[HISS] oxygen vacancy near the a-HfO2/a-InGaZnO4 interface, 5.6 Å into the amorphous HfO2 from interface 2, total charge +2, reaction: H in the O vacancy + H on a nearby anion → the vacancy + H2 (remark: one path at one site in one model; the H2 is bound to the site; only one step of a longer route, starting from an intermediate; not checked against measurements): Ea (forward) = 0.22 eV
[rev-vdW-DF2] H adsorbed as a single atom on RhAl(110) with Al/Rh termination and 5.9 Al(CH3) units per nm² preadsorbed, lateral cell area: 1.01 nm² (remark: this method missed its lab check on clean surfaces): formation energy E_f with respect to gaseous H2 = 0.00 eV, shift in adsorption energy vs. the clean surface (positive if weaker) = 0.50 eV
[LAK on r²SCAN geometries] non-crystalline Ga-Zn oxide of metal composition Ga:Zn = 1:2, Zn atom (bonded to 4 O at 1.95 to 2.08 Å), quenched sample no. 7, free of defects (remark: such values missed their lab check; a learned potential made the glass; the sign means little, as η is near 1): QCC C_Q for Zn-67 = 14.8 MHz
[r²SCAN+rVV10] Sc adatom on free-standing single-layer hexagonal BN with a four-atom vacancy (one N plus its three nearest neighbours) whose 6 rim atoms are singly H-terminated, most stable binding configuration (remark: a lower state that displaces an atom of the sheet isn't counted): distance of the atom from the monolayer mid-plane = 1.74 angstrom, q_Bader(Sc) = 0.46 e, Hirshfeld spin population of Sc, N↑ − N↓ = 0.66 μB, total magnetization = 1 μB, r_min(Sc–N) = 2.35 angstrom, r_min(Sc–B) = 2.64 angstrom
[LAK on r²SCAN geometries] heavily N-doped Si3Ge (P-4m2) with 0.521% substitution on the Si sublattice (1.9×10²⁰ cm⁻³), ordered alloy, neutral dopants repeated periodically, site with 4 Si neighbors, r2SCAN lattice constants of the undoped host, site symmetry m (Cs), SOC neglected (remark: not checked against measurements): percentage contribution of nitrogen to the conduction band minimum (CBM) = 0.0 %, CBM spin splitting (minority − majority) = 0.003 eV
[r2SCAN] lanthanum interstitial in amorphous Ni50Zr50, seeded in the largest open-volume sites and relaxed, site-averaged (remark: not checked against measurements; a learned potential made the glass; some hops end in hardly any well; other atoms move most in some hops): solution energy at the saddle point of the lowest-barrier hop, relative to bulk La = 2.52 eV
[r²SCAN on r²SCAN+rVV10 geometries] phosphorus-doped oxide (PSG) with 1 P per 8 Si (Si32P4O74 cell), reaction P-O + HBr → P-Br + H-O of one molecule with one P-O bond, 3-bond average, typical sites (remark: the same calculation in r2SCAN+rVV10 missed its lab check on reaction energies; the glass is a bond-switching model): E(product) − E(empty glass) − E(free molecule) = 1.30 eV
[PBEsol] polar orthorhombic (Pca21) Hf0.25Zr0.75O2 with Si on 6.25% of the cation sites, stress-free, one quasi-random Zr23Hf7Si2O64 cell (remark: not checked against measurements; a more distorted form of the stress-free polar phase is lower): ε∞ (mean) = 5.31
[r²SCAN + T-matrix and Boltzmann transport] m-HfO2, copper substitutional on hafnium (CuHf), charge state -2, 1 unpaired electron, off-centre Cu, no phonon scattering by free carriers, 1×10^20 cm^-3 defects, averaged over crystal directions (remark: this method missed its lab check on dopants that give free carriers; the defect's scattering is probably a little low; leaves out scattering by the defect's spin or reorientation; the host's anharmonic force constants fit less well than usual): κ_lat at 300 K with the defect modeled as a pure force-constant perturbation = 9.85 W/m·K
[rev-vdW-DF2] hydroxyl-covered (0001) face of alpha-Al2O3 with 15.3 bridged OH groups/nm², band of the O-H stretch of hydrogen-bonded OH bonded to two Al (the lower in wavenumber of 2 such; one mode per cell) at the reacting site before the step O-SiMe3* + Al2Me6 → O-Al2Me5* + SiMe4 (earlier: SiMe3(NMe2) binds at O-H and loses NMe2 as HNMe2), A_cell = 1.4 nm²: mean internuclear distance r of the bonds taking part in the stretch = 0.985 angstrom
[RPBE on rescaled r²SCAN geometries] ScAl (space group Pm-3m), free-standing 2.39 nm thick (110) film, 10 atomic layers, 300 K, current along [1-10] (remark: not checked against measurements): ballistic conductance per unit width = 11.6 G₀/nm, area-normalized ballistic conductance = 0.371 ×10¹⁵ S/m², ballistic conductance per unit area relative to bulk = 0.957, conductivity normalised by its bulk value at the same constant τ = 0.761
[HSE06] N_Si–H complex near the Si(001)/HfO2 interface, d = 2.1 Å into Si, interface 1: upper Si(001)/HfO2 (remark: one site in one model; includes a wider rearrangement of the stack; not checked against measurements): energy released on binding a free H atom, with the defect in charge state 0 both before and after = 3.12 eV, BE relative to gas-phase atomic H (EF = (EC + EV)/2 of Si, positive = favorable binding) = 3.12 eV, Eb vs. free H atom (EF = EC of Si, positive if bound) = 2.70 eV